Computed values

Q: What does GGA-PBEsol give for the neutral point defect V_Be in Cs4BeP2 (R-3m) (28 atoms per supercell)?
A: The calculated largest energy gap near the Fermi level is 0.667 eV and the calculated electronic gap between occupied and empty levels is 0.382 eV.

Q: What does HSE give for ordered PbS0.2Te0.8 (C2/m)?
A: The calculated largest energy gap near the Fermi level is 1.076 eV and the calculated electronic gap between occupied and empty levels is 1.076 eV.

Task: estimate the DD-RSH-CAM result for the point defect Sc_Zr in ZrNb3O6 (R-3) (sublattice concentration 1/4).
Answer: calculated largest energy gap near the Fermi level 1.148 eV, calculated electronic gap between occupied and empty levels 1.039 eV, total magnetic moment per cell 1 Bohr magnetons and highest spin moment of any atom 0.173 Bohr magnetons

In experiments on undoped CuInS2 (I-42d), the band gap is 1.55 eV (bulk).
Task: estimate the HISS result for the point defect Te_S in CuAu-ordered copper indium sulfide (P-4m2) (sublattice concentration 1/16).
Answer: calculated largest energy gap near the Fermi level 1.660 eV and calculated electronic gap between occupied and empty levels 1.660 eV

In the lab, Sr2FeNbO6 (Fm-3m) shows a band gap of 2.06 eV (cubic double perovskite).
Q: What does M06-SX give for strontium iron niobate (Sr2FeNbO6) (Fm-3m) (remark: not the ground state)?
A: The calculated largest energy gap near the Fermi level is 3.450 eV, the calculated electronic gap between occupied and empty levels is 3.450 eV and the highest spin moment of any atom is 4.300 Bohr magnetons.

Q: What does GGA-PBEsol give for Au substituting for Pd in Cs2PdSb2 (C2/c) (1 in 6)?
A: The calculated largest energy gap near the Fermi level is 0.699 eV and the calculated electronic gap between occupied and empty levels is 0.000 eV.

When ZnS (P63mc) is measured, the band gap is 3.84 eV (6H).
Task: estimate the HSE result for 6H-ZnS (P63mc).
Answer: calculated largest energy gap near the Fermi level 3.421 eV and calculated electronic gap between occupied and empty levels 3.421 eV

Q: What does HISS give for the point defect P_S in Cs2CdS2 (Ibam) (sublattice concentration 1/12)?
A: The calculated largest energy gap near the Fermi level is 1.992 eV, the calculated electronic gap between occupied and empty levels is 1.992 eV, the total magnetic moment per cell is 1 Bohr magnetons and the highest spin moment of any atom is 0.561 Bohr magnetons.

Q: What does HSE give for Ag3NbSe2Te2 (Cmm2)?
A: The calculated largest energy gap near the Fermi level is 1.752 eV and the calculated electronic gap between occupied and empty levels is 1.752 eV.

Q: What does r²SCAN give for NaYP2S6 (P-1)?
A: The calculated largest energy gap near the Fermi level is 2.918 eV and the calculated electronic gap between occupied and empty levels is 2.918 eV.

In the lab, undoped CaIn2O4 (Pnma) shows a band gap of 3.2 eV (powder, approximate, RuO2-loaded photocatalyst).
Task: estimate the GGA-PBEsol result for the point defect N_O (next to 2 Ca and 3 In) in calcium indate (CaIn2O4) (Cmcm) (sublattice concentration 1/16) (remark: doubtful).
Answer: calculated largest energy gap near the Fermi level 0.755 eV

Q: What does GGA-PBEsol give for Na substituting for Ca (site 2 of 2) in CaBiO3 (R3) (12.5% Na)?
A: The calculated largest energy gap near the Fermi level is 1.565 eV and the calculated electronic gap between occupied and empty levels is 0.000 eV.

Task: estimate the HSE result for PbGeI4 (C2/m).
Answer: calculated largest energy gap near the Fermi level 2.738 eV and calculated electronic gap between occupied and empty levels 2.738 eV

When undoped SiSe2 (phase not stated) is measured, the band gap is 2.4 eV.
Q: What does HISS give for Ru substituting for Si (site 2 of 2) in SiSe2 (P21/c) (1 in 8) (remark: doubtful)?
A: The calculated largest energy gap near the Fermi level is 1.237 eV.

Task: estimate the HISS result for a neutral S vacancy (site 6 of 6) in PbCdS2 (P1) (24-atom cell).
Answer: calculated largest energy gap near the Fermi level 1.492 eV and calculated electronic gap between occupied and empty levels 1.492 eV

Q: What does SOGGA give for the point defect Mo_P in PNF2 (Cmc2_1) (sublattice concentration 1/8)?
A: The calculated largest energy gap near the Fermi level is 2.517 eV and the calculated electronic gap between occupied and empty levels is 0.468 eV.